Formula	Symmetry	System	Theory	Result
Bi1 Ga1 In4 P4	R3m, #160	-	r2SCAN	density of states N(E) averaged over approximately EF ± 0.2 eV 0.096 states/eV per atom
WRuCu	I4mm	+1% biaxial strain in the (110) plane	rMS-RPBEl	density of states N(E) averaged over approximately EF ± 0.2 eV 0.879 states/eV per atom; Fermi-surface average of vF 2.188 10⁵ m/s
Ca2 Rh1	I4/mmm, #139	-	HISS	calculated band-gap energy 0.00 eV
C3H12InN	R3m, #160	at 3 GPa	DD-RSH-CAM	calculated band-gap energy 7.81 eV